Simulation summary

Y(Al) in B3 AlP (charge-neutral) was studied in HSE06 (partly with r2SCAN force constants) + T-matrix (remark: not checked against measurements; from a small supercell, whose images affect the defect strongly), where its lowest resonant phonon-scattering frequency (sharp or broad, from the scattering phase shifts) equals 2.0 THz.
Within HSE06 (partly with r2SCAN force constants) + T-matrix, Mg(C) in 3C-SiC (net charge +4, off-centre Mg in the optimised geometry, akin to an interstitial with an adjacent vacancy) (remark: not checked against measurements; the defect's scattering is probably a little low; a charged defect's resonance can depend on the cell's size; from a small supercell, whose images affect the defect strongly) is found to have a lowest resonant phonon-scattering frequency (sharp or broad, from the scattering phase shifts) of 4.2 THz.